Simulation summary

Hg5Sn3Se8 (R-3m, #166) was studied in HSE06, where its density of electronic states g(E) within roughly 0.4 eV on either side of the Fermi level equals 0.218 states/eV per atom.
Cr3WSb8 (P422, #89) was studied in r2SCAN, where its density of electronic states g(E) within roughly 0.4 eV on either side of the Fermi level equals 0.509 states/eV per atom, its spin polarization P close to the Fermi level equals 24.24 %, its largest normal-mode wavenumber at the simulation cell's Brillouin-zone center equals 201.0 cm^-1, its largest single-site spin moment (m_max) equals 3.883 μB and its enthalpy of mixing ΔH_mix from the I4/mcm end members CrSb2 and WSb2 equals -29.71 meV atom⁻¹.